Ga6In6S2Se9Te (No. 157) by PBE+D3 (remark: doubtful: it includes the strain energy of another functional's geometry) => mixing enthalpy with respect to P3m1 In2Ga2SSe3 and P3m1 In2Ga2TeSe3 -4.605 meV per atom